At the transition-state theory on ωB97M-V//r2SCAN+rVV10 level, the reaction O-H* + HfCp(NMe2)3 → O-Hf(C5H5)(NMe2)2* + HNMe2 (HfCp(NMe2)3 = (cyclopentadienyl)tris(dimethylamido)hafnium) at a full inhibitor layer of benzotriazole (bound by benzotriazole + OH* → C6H4N3* + H2O; 2.1 per nm²), less one molecule per cell, on OH-terminated amorphous SiO₂ (4.1 OH nm⁻²) (1.45 nm² cell, gas at 10 Pa) (remark: not checked against measurements; from a constrained structure, not a true saddle; one patch of a glass that a learned potential made; the reference layer relaxed to a lower form; the slab has a lower form; with estimated vibrations) shows an Arrhenius E_a of the reaction from the adsorbed state at 250 °C of 0.16 eV, a log10 of the forward rate constant from the adsorbed state (s⁻¹) at 250 °C of 8.7, a log10 k_r (reverse reaction, k_r in s⁻¹) at 250 °C of 4.4 and a log10 γ (γ = reaction probability per collision) at 250 °C of -1.0.